NiO2 [P42/mnm] was studied in DFT (r2SCAN), where its magnetic moment per atom equals 0.13 Bohr magnetons per atom. Within DFT (r2SCAN), LiMnNi4Ga2 [Pmmm, #47] is found to have a magnetic moment per atom of 0.59 Bohr magnetons per atom. TiIrCu2 [P4/nmm] was studied in DFT (r2SCAN), where its magnetic moment per atom equals 0.00 Bohr magnetons per atom. SnRuTeO7 [C2, #5] was studied in r²SCAN+rVV10, where its magnetic moment per atom equals 0.00 Bohr magnetons per atom. SrCrSnAs2 [C2/m, #12] was studied in DFT (r2SCAN) (remark: the magnetic order is undecided), where its magnetic moment per atom equals 0.19 Bohr magnetons per atom. LaScC2 [P21/m] was studied in r²SCAN+rVV10 (remark: the magnetic order is undecided), where its magnetic moment per atom equals 0.09 Bohr magnetons per atom. Fr4MnCl6 [P4/m, #83] was studied in r²SCAN+U+rVV10, where its magnetic moment per atom equals 0.00 Bohr magnetons per atom. Within DFT (r2SCAN), MnAlSi2 [Cmcm, #63] (remark: the magnetic order is undecided) is found to have a magnetic moment per atom of 0.56 Bohr magnetons per atom. CrRuTe3 [Pm, #6] was studied in r²SCAN+rVV10 (remark: the magnetic order is undecided), where its magnetic moment per atom equals 0.69 Bohr magnetons per atom. Within r²SCAN+U+rVV10, Sn2VO5 [P-1, #2] is found to have a magnetic moment per atom of 0.00 Bohr magnetons per atom. Ba3IrO5 [P4bm] was studied in DFT (r2SCAN) (remark: the magnetic order is undecided), where its magnetic moment per atom equals 0.00 Bohr magnetons per atom. Within r²SCAN+rVV10, ZnFeAuSe3 [P2_1, #4] is found to have a magnetic moment per atom of 0.01 Bohr magnetons per atom.